Computed values

| formula | case | theory | remark | result |
|---|---|---|---|---|
| α-Ga2O3 (R-3c) with Hf on 6.25% of the Ga sites (2.6×10²¹ cm⁻³) | periodic array of neutral dopants, at the undoped r2SCAN lattice, no spin-orbit coupling | TASK on r2SCAN geometries | not checked against measurements | Fermi level position above the CBM 1.609 eV |
| MgZnO<sub>2</sub>, Pmc2₁ phase, with 12.5% of Mg replaced by Si (2.6 × 10^21 cm^-3) | long-range-ordered alloy, regularly spaced neutral dopants, constrained to the pristine r2SCAN cell, no SO coupling | LAK on r2SCAN geometries | not checked against measurements; the Fermi level is uncertain | Fermi level position above the CBM 2.064 eV |
| yttrium-doped cubic-phase SrTiO<sub>3</sub> (Pm-3m) (Y on 3.7% of Sr sites, 6.2×10²⁰ Y atoms per cm³) | periodically doped with neutral impurities, r2SCAN cell parameters from before doping, excluding SOC | LAK on r2SCAN geometries | not checked against measurements; forms that distort the whole host were lower | Fermi level position above the CBM 0.108 eV |
| aluminum-doped CdTe (F-43m) with a dopant concentration of 4.5×10²⁰ atoms/cm³ (3.12% of the cadmium replaced) | periodically arranged neutral impurities, cell dimensions from r2SCAN+rVV10 for the undoped crystal, no spin-orbit interaction | r2SCAN meta-GGA | not checked against measurements; the sampled k-points may miss some valleys | electron Fermi energy (E<sub>F</sub> − E<sub>c</sub>) with the donors replaced by host atoms and their electrons compensated by jellium 1.006 eV |
| α-Ga<sub>2</sub>O<sub>3</sub> (R-3c) containing 1.3×10²¹ cm⁻³ substitutional Ta on Ga sites (3.12% site fraction) | neutral-dopant supercell, cell held at the pristine r2SCAN lattice, point symmetry 1 at the site, spin-orbit coupling omitted | r2SCAN meta-GGA | not checked against measurements; another form is close in energy, and other methods may prefer it | electron Fermi energy (E<sub>F</sub> − E<sub>c</sub>) with the donors replaced by host atoms and their electrons compensated by jellium 1.284 eV |
| In-site-doped In<sub>2</sub>O<sub>3</sub> (Ia-3) with [Pb]/([Pb] + [In]) = 1.56% (4.8×10²⁰ cm⁻³) | periodic neutral impurity centers of point group 2, first coordination shell of 6 O, pristine r2SCAN lattice vectors, non-SOC calculation | LAK on r2SCAN geometries | not checked against measurements; another form is close in energy, and other methods may prefer it; the Fermi level is uncertain | Fermi level position above the CBM 0.666 eV |
| Zn<sub>2</sub>SnO<sub>4</sub> (P<sub>4122</sub>), with 6.25% of Zn replaced by Zr (1.5 × 10^21 cm^-3) | periodic neutral impurity centers of point group 2, first coordination shell of 6 O, pristine r2SCAN lattice vectors, non-SOC calculation | TASK on r2SCAN geometries | not checked against measurements; another form is close in energy, and other methods may prefer it | Fermi level position above the CBM 1.706 eV |
| selenium-doped AlAs (F-43m) with a dopant concentration of 6.8×10²⁰ atoms/cm³ (3.12% of the arsenic replaced) | periodically doped with neutral impurities, r2SCAN cell parameters from before doping, excluding SOC | LAK on r2SCAN geometries | not checked against measurements | Fermi level relative to the conduction band minimum in the rigid-band model of the undoped host with the same number of electrons 0.301 eV; density of states at E<sub>F</sub> with the host bands unperturbed and E<sub>F</sub> shifted to give the same electron concentration 3.9e+21 per eV per cm³ |
| MgZnO<sub>2</sub>, Pmc2₁ phase, with 6.25% of Mg replaced by Ga (1.3 × 10^21 cm^-3) | long-range-ordered alloy, regularly spaced neutral dopants, constrained to the pristine r2SCAN cell, no SO coupling | HSE06 on r2SCAN geometries | not checked against measurements | Fermi level position above the CBM 1.123 eV |
| F-substituted R3m InGaZnO<sub>4</sub> (O-site fraction 1%, dopant density 4.9×10²⁰ cm⁻³) | Ga and Zn in separate layers, periodic neutral dopants, site beside 1 Ga and 3 Zn, undoped r2SCAN lattice, site symmetry 3m, no SOC | TASK on r2SCAN geometries | not checked against measurements; another form is close in energy, and other methods may prefer it | Fermi level position above the CBM 0.711 eV |
| 2H-WSe<sub>2</sub>:Br (P63/mmc, [Br] = 3.2×10²⁰ cm⁻³, 1% of Se sites) | layered bulk, neutral dopants in a periodic supercell, undoped r2SCAN+rVV10 lattice parameters, without SOC | r2SCAN on r2SCAN+rVV10 geometries | not checked against measurements | Fermi level relative to the conduction band minimum in the rigid-band model of the undoped host with the same number of electrons 0.100 eV; density of states at E<sub>F</sub> with the host bands unperturbed and E<sub>F</sub> shifted to give the same electron concentration 5.1e+21 per eV per cm³ |
| InN (space group P63mc) with 2.78% C occupancy of the In sites (8.9×10²⁰ C atoms per cm³) | periodic charge-neutral dopants, lattice of the undoped crystal from r2SCAN, site point group m, no spin-orbit coupling | TASK on r2SCAN geometries | not checked against measurements | electron Fermi energy (E<sub>F</sub> − E<sub>c</sub>) with the donors replaced by host atoms and their electrons compensated by jellium 1.546 eV |